SiO2 on Si0.75Ge0.25(001) strained to Si, Si atom (bonded to 3 Si at 2.34 to 2.44 Å; 2.1 Å from the defect's centre; 4.9 Å into the Si0.75Ge0.25 from the interface) at a Ge vacancy (charge -2; 6.3 Å into the Si0.75Ge0.25 from the interface) in a stack; r2SCAN ΔSCF on HSE06 geometries (remark: atoms' shifts narrowly missed their lab check; one small model of the interface; the alloy is an ordered stand-in; the frozen core made Si's shifts 12% too large in test molecules; not converged with the cell's size); Si 2p XPS peak shift towards higher binding energy from the mean peak position inside defect-free Si0.75Ge0.25: -1.12 eV
gaseous InHEt, name: ethylhydridoindium; binary-encounter-Bethe (BEB) theory on G0W0 levels//ωB97X-D3(BJ) (remark: not checked against measurements); total electron impact ionisation cross-section at 50 eV: 11.1 Å²; total electron impact ionisation cross-section at 70 eV: 11.5 Å²; total electron impact ionisation cross-section at 100 eV: 11.1 Å²; total electron impact ionisation cross-section at 200 eV: 8.82 Å²; total electron impact ionisation cross-section at 500 eV: 5.27 Å²; total electron impact ionisation cross-section at 1000 eV: 3.23 Å²
H interstitial near the Si(001) interface with Al2O3, 0.0 Å into the amorphous Al2O3 from interface 2, the lower (001) face of Si against Al2O3, bonded to 1 Si at charge +1, bonded to 1 Si at charge -1; HSE06 hybrid DFT (remark: one site in one model; a metastable level; its rebonding leaves an atom further out short of a bond; this method missed its lab check); Fermi energy relative to the Si VBM at which charge states +1 and 0 are equally stable: 0.99 eV; E_CBM(Si) − ε(+1/0): 0.14 eV; ε(+1/0) − E_VBM, a-Al2O3: 4.41 eV; thermodynamic transition level (+1/0), energy below the conduction band minimum of amorphous Al2O3: 1.03 eV
α-cristobalite SiO2(101) with 4.9 single silanols per nm², band of the antisymmetric deformation of CH3 bonded to N (8 modes per cell) at the reacting site after the step O-Mo(NMe2)3* → O-MoH(NMe2)2* + MeN=CH2 (earlier: Mo(NMe2)4 binds at O-H and loses NMe2 as HNMe2), 1.6 nm² cell; rev-vdW-DF2 (remark: such values missed their lab check in r2SCAN+rVV10; the product may have lower forms); intensity-weighted centroid of the harmonic frequencies: 1422 1/cm
product complex of the gas-phase abstraction Ti(CH3)2Cp2 + O → Ti(CH2)(CH3)Cp2 + OH, on the triplet surface; ωB97X-D3(BJ); C-H bond length (bond that breaks during the reaction): 2.06 Å; MBO(C–H) for the bond broken during the reaction: 0.11; d(O–H) for the bond formed by the reaction: 0.99 Å; Mayer bond order of the O–H bond formed in the reaction: 0.90
interstitial O defect in the near-interface region of an amorphous Al2O3/monolayer MoS2 stack, 2.1 Å into amorphous Al2O3 from interface 1, bonded to 1 Al + 1 O at charge +2 and to 2 Al + 1 H at charge -2; HSE06+D3(BJ) (remark: one site in one model; its depth differs with its charge); total spin magnetic moment (q = +1): 1 μB; shortest bond length of the O atom, to O, charge state +1: 1.336 Å; IAO charge of the O atom, charge state +1: -0.09 e; Hirshfeld spin population of the most spin-polarized atom, O, charge state +1: 0.70 μB
ZnO (zinc oxide), Pb on the Zn site, μ_tot(q = +2) = 0 μB, μ_tot(q = +1) = 1 μB; HISS (remark: such values missed their lab check); vertical photoluminescence energy for electron capture at charge +2: 0.82 eV; Franck-Condon photoionization energy for electron release from charge +1: 2.88 eV; vertical optical emission energy, defect to valence band, charge +1 before capture: 0.59 eV; vertical photoionization energy for hole emission from charge state +2: 2.64 eV
a-In-Ga-Mg-O (In:Ga:Mg = 1:1:1) containing an H_i defect, site mean; HSE06 hybrid DFT (remark: a learned potential made the glass; not checked against measurements; the RPA puts such levels lower in energy); conduction band minimum minus the (+1/-1) transition level (hydride centers only at charge -1): -0.54 eV